zircon-type hafnium silicate, hafnium-site iron, charge -1, spin 5/2, about D2d symmetry, nucleus: Si with 4 O at 1.62 to 1.63 Å, 3.56 Å from the atom with the most spin, mean of 4 alike; DD-PBE0 on HSE06 geometries (remark: the isotropic part lacks core polarization); ²⁹Si isotropic hyperfine coupling constant -2.21 MHz; silicon-29 dipolar hyperfine coupling constant (A∥ − A_iso)/2 -0.55 MHz
gaseous Co(iPr-amd)2, name: bis(N,N'-diisopropylacetamidinato)cobalt; binary-encounter-Bethe (BEB) theory on Hartree-Fock orbitals with an ωB97M-V threshold (remark: not checked against measurements; its ionization threshold is unsure); Maxwellian-averaged ionization rate coefficient at an electron temperature of 2 eV 1.3e-15 m³/s; Maxwellian-averaged ionization rate coefficient at an electron temperature of 3 eV 9.2e-15 m³/s; Maxwellian-averaged ionization rate coefficient at an electron temperature of 5 eV 6e-14 m³/s; Maxwellian-averaged ionization rate coefficient at an electron temperature of 10 eV 3.2e-13 m³/s
chlorine-treated α-Al₂O₃(0001) carrying 5.1 terminal Cl/nm² and 5.1 bridging OH/nm², reaction O-H* + Hf(NEtMe)4 → O-Hf(NEtMe)3* + HNEtMe (first ligand exchange), lateral cell area of 1.37 nm²; r2SCAN+rVV10; zero-point vibrational contribution to ΔE_ads in the pre-reaction state 0.00 eV
Mo₂C (dimolybdenum carbide) [#60], uniaxial tension along [100] in the ζ-Fe₂N-type cell (a < c < b), remaining stress components fully relaxed; PBEsol (remark: the same calculation in r2SCAN missed its lab check); theoretical tensile strength, taken at the first true-stress peak 26.6 GPa
the reaction SiH2I2* → SiH2I* + I* on Si-terminated CoSi2(111) precovered with 2.7 Me-amd per nm², 1.49 nm² cell, Me-amd: N,N'-dimethylacetamidinate; rev-vdW-DF2 (remark: this method missed its lab check on clean surfaces' barriers; the layer rearranges into a lower form than its reference; an adsorbed state may be short-lived; the layer has a lower arrangement that the search missed; the barrier may be too low, as DFT didn't follow the whole path); reverse E_a relative to isolated adsorbed products 1.87 eV
dried amorphous SiO₂ surface with strained, exposed Si and a free OH density of 1.4 nm⁻², O atom (bonded to C; one of 2 alike) of intact adsorbed CoCp(CO)2, surface concentration Γ = 0.69 nm⁻²; PBEsol ΔSCF on r2SCAN+rVV10 geometries (remark: its lab check passed, but had no case like this; one small patch, and a learned potential made the glass; the surface is metastable, as it has a lower form; at best metastable, as a reacted form is lower); E_B(O 1s) (adsorbate-free surface E_vac = 0, calibrated to one experimental line) 540.05 eV; O 1s binding energy shift relative to the substrate peak 1.88 eV
adsorbate-free monoclinic ZrO₂(-111), band of the Si-O stretch of O bonded to Si and two Zr (mixed with the skeletal bend at Si bonded to three C and O; one mode per cell) at the reacting site after the step SiMe3(NMe2) → SiMe3* + NMe2*, A_cell = 1.3 nm²; PBEsol (remark: not checked against measurements; the product may have lower forms; rough, from few k-points); infrared band strength per cell, summed over the two in-plane axes 41 km/mol
amorphous In-Ga oxide (In:Ga = 1:5), Ga atom (bonded to 4 O; 3.73 Å from the defect) at an O vacancy (charge +2; the missing O was bonded to 3 Ga; nearest metals Ga at 2.2 Å, Ga at 2.6 Å, Ga at 2.9 Å, Ga at 3.1 Å and Ga at 3.1 Å); HSE06 on r2SCAN geometries (remark: such values missed their lab check; a learned potential made the glass); ⁷¹Ga quadrupole coupling C_Q (eQV_zz/h) -21.8 MHz